We ran r2SCAN+rVV10 on the etch step (*O)3SiF + HF(g) + H2O(g) → (*O)2SiF2 + *OH + H2O(g) (HF breaking the Si-O back bond, with H2O as the proton's relay) on α-cristobalite SiO2(101) with 4.9 NH2 per nm² (1.63 nm² cell) (remark: the surface is metastable, as it has a lower form) and found that its length of the new Si-F bond in the product is 1.57 Å and its length of the new O-H bond in the product is 0.97 Å.
When the etch step (*NH)2(*O)SiF + HF(g) + NH3(g) → (*NH)2SiF2 + *OH + NH3(g) (HF breaking the Si-O back bond, with NH3 as the proton's relay) on a-Si$_{2}$N$_{2}$O with coverages of 1.7 nm⁻² for NH$_{2}$, 3.4 nm⁻² for OH and 3.4 nm⁻² for NH (at the Si that starts bonded to F at 1.59, O at 1.64, N at 1.69 and N at 1.71 Å, whose 1.64 Å bond breaks, 1.18 nm² cell) is calculated with r2SCAN+rVV10 (remark: its edge-sharing tetrahedra may be unusually reactive; one patch of a glass that a learned potential made; one site of one small amorphous model; the surface is metastable, as it has a lower form), the length of the new Si-F bond in the product is 1.59 Å and the length of the new O-H bond in the product is 0.98 Å.
When the etch step (*Si)3Si(OH) + HF(g) + HF(g) → (*Si)2SiF(OH) + *SiH + HF(g) (HF breaking the Si-Si back bond, with a second HF as the proton's relay) on slab of Si(111) in which every first-layer atom is bonded to one OH (1.15 nm² cell) is calculated with r2SCAN+rVV10, the length of the new Si-F bond in the product is 1.63 Å and the length of the new Si-H bond in the product is 1.49 Å.